DFT results

1. tetragonal FeRhPd (P4/nmm, tetragonal), (110) facet, 5.7 Å slab: DFT (PBEsol) surface energy 2.35 J/m2
2. tetragonal Ti2Ge (I4/mcm, tetragonal), (101) facet, 15.6 Å slab: MACE-MPA-0 (machine-learned potential) surface energy 1.67 J/m2
3. trigonal CoNi2Ga6 (P-3m1, trigonal), (10-10) facet, 10.4 Å slab: r2SCAN meta-GGA surface energy 1.51 J/m2
4. orthorhombic MgPd2As (Pnma, orthorhombic), (001) facet, 5.6 Å slab: DFT (PBEsol) surface energy 1.12 J/m2
5. PdNi2Al3 (P4/mmm), (110) surface, 8.2 Å film: MACE-MPA-0 (machine-learned potential) surface energy 1.35 J/m2
6. cubic protactinium dioxide (PaO2) (Fm-3m, cubic), (311) facet, 8.1 Å slab: SevenNet-l3i5 (machine-learned potential) surface energy 1.47 J/m2
7. stannite Cu2HgGeS4, (100) facet, 10.9 Å slab: r2SCAN+SOC (remark: doubtful: it includes the strain energy of another functional's geometry) surface energy 0.73 J/m2
8. monoclinic Ag2B2SSe3 (C2, monoclinic), (100) facet, 9.0 Å slab: vdW-DF-cx (remark: doubtful: it includes the strain energy of another functional's geometry) surface energy 0.75 J/m2
9. monoclinic K2BaCd2Te4 (C2/m, monoclinic), (010) facet, 9.2 Å slab: HSE06 hybrid DFT (remark: doubtful: it includes the strain energy of another functional's geometry) surface energy 0.38 J/m2
10. Sr2Ag2In (C2/c), (100) surface, 10.2 Å film: HSE06 hybrid DFT (remark: doubtful: it includes the strain energy of another functional's geometry) surface energy 0.54 J/m2
11. tetragonal Nb5Se4 (I4/m, tetragonal), (110) facet, 7.0 Å slab: HSE03 (remark: doubtful: it includes the strain energy of another functional's geometry) surface energy 0.74 J/m2
12. tetragonal calcium tungstate (CaWO4) (I4_1/amd, tetragonal), (100) facet, 11.0 Å slab: DFT (PBEsol) surface energy 0.36 J/m2
13. PdNi2Zn3 (P4/mmm), (110) surface, 7.8 Å film: GAM (remark: doubtful: it includes the strain energy of another functional's geometry) surface energy 1.51 J/m2
14. orthorhombic ordered Mg0.5Zn0.5S (Pnma, orthorhombic), (001) facet, 6.9 Å slab: PET-OMat-S (machine-learned potential) surface energy 0.30 J/m2
15. monoclinic Fe3Si4 (C2/m, monoclinic), (010) facet, 5.4 Å slab: DFT (PBEsol) surface energy 2.19 J/m2
16. orthorhombic ordered Cs0.2Rb0.8Br (Immm, orthorhombic), (100) facet, 9.8 Å slab: PET-MAD-S 1.6 (machine-learned potential) surface energy 0.23 J/m2
17. tetragonal AgCu9 (P4/mmm, tetragonal), (101) facet, 5.1 Å slab: r2SCAN meta-GGA surface energy 1.66 J/m2
18. orthorhombic Sr2Cu (Pnma, orthorhombic), (010) facet, 4.3 Å slab: DFT (PBEsol) surface energy 0.56 J/m2
19. hexagonal V5Cr (P6_3/mmc, hexagonal), (10-10) facet, 4.3 Å slab: HSE06 hybrid DFT (remark: doubtful: it includes the strain energy of another functional's geometry) surface energy 2.80 J/m2
20. tetragonal FePd8 (I4/mmm, tetragonal), (100) facet, 8.2 Å slab: r2SCAN+rVV10 (remark: doubtful: it includes the strain energy of another functional's geometry) surface energy 2.21 J/m2
21. hexagonal ZrAuIn (P6_3/mmc, hexagonal), (11-20) facet, 9.6 Å slab: SevenNet-0 (machine-learned potential) surface energy 0.79 J/m2
22. tetragonal ordered Zr0.2Ti0.8Fe (P4/mmm, tetragonal), (110) facet, 6.3 Å slab: EAM (force field) surface energy 1.92 J/m2
23. tetragonal Ti2TaBi (P4/mmm, tetragonal), (110) facet, 9.8 Å slab: r2SCAN meta-GGA surface energy 1.29 J/m2
24. hexagonal ThPtAl (P-62m, hexagonal), (10-10) facet, 6.2 Å slab: r2SCAN meta-GGA surface energy 1.60 J/m2